Calculated properties

monoclinic Cu2SiSe3 (010) covered by monoclinic SrNb2O6 (010); r2SCAN+rVV10 with HSE06 band edges; VBO (SrNb2O6 − Cu2SiSe3): -3.04 eV; CBO (SrNb2O6 − Cu2SiSe3): 0.06 eV
cubic LaAlO3 (110) covered by orthorhombic BaSiN2 (010); r2SCAN+rVV10 with HSE06 band edges; VBO (BaSiN2 − LaAlO3): 4.24 eV; CBO (BaSiN2 − LaAlO3): 3.50 eV
β-Lu2Si2O7 (110) covered by β-Mg2V2O7 (001); r2SCAN+rVV10 with HSE06 band edges; VBO (Mg2V2O7 − Lu2Si2O7): 0.24 eV; CBO (Mg2V2O7 − Lu2Si2O7): -2.26 eV
tetragonal Cu2ZnGeS4 (103) covered by monoclinic Al2Ge2O7 (11-1); r2SCAN+rVV10 with HSE06 band edges; VBO (Al2Ge2O7 − Cu2ZnGeS4): -3.11 eV; CBO (Al2Ge2O7 − Cu2ZnGeS4): 0.88 eV
tetragonal HgCdTe2 (001) [zincblende (100)] covered by PbFCl-type NdSF (001); r2SCAN+rVV10 with HSE06 band edges (remark: 4f levels left out); VBO (NdSF − HgCdTe2): -1.71 eV; CBO (NdSF − HgCdTe2): -0.09 eV
I-42d CdSnAs2(101) on I-42d AgAlTe2(101), fit 2; r2SCAN+rVV10 (remark: this method missed its lab check); VBO (CdSnAs2 − AgAlTe2): 0.42 eV; CBO (CdSnAs2 − AgAlTe2): -1.15 eV
cubic ZnSe (100) covered by rock-salt NiO (100); r2SCAN+rVV10 with HSE06 band edges; VBO (NiO − ZnSe): -0.89 eV; CBO (NiO − ZnSe): 1.39 eV
hexagonal Mg3BN3 (10-10) covered by tetragonal La2O2Te (101); r2SCAN+rVV10 with HSE06 band edges; VBO (La2O2Te − Mg3BN3): 0.96 eV; CBO (La2O2Te − Mg3BN3): 1.00 eV